Calculated properties

| Compound | Space group | Case | Functional | Result |
|---|---|---|---|---|
| InGaZnO4 (indium gallium zinc oxide) | P2/m | Zn-on-Ga antisite defect neighboring Mg substituting for Zn (Zn_{Ga}–Mg_{Zn}), Ga and Zn ordered in rows, charge 0, spin 1/2, about C1 symmetry, nucleus: In with 6 O at 2.16 to 2.21 Å, 4.61 Å from the atom with the most spin | DD-PBE0 on HSE06 geometries | quadrupole coupling eQVzz/h of ¹¹⁵In 144 MHz; net spin on the atom (in its Voronoi cell) 0.000 electrons |
| c-In2O3 | - | In vacancy (V_{In}), charge 0, spin 1/2, on the In site with 6 O at a mean 2.19 Å, about C2 symmetry, nucleus: In with 6 O at 2.11 to 2.22 Å, 4.83 Å from the atom with the most spin, mean of 2 alike | HSE06 | quadrupole coupling eQVzz/h of ¹¹⁵In -116 MHz; field-gradient asymmetry η 0.57; net spin on the atom (in its Voronoi cell) 0.000 electrons |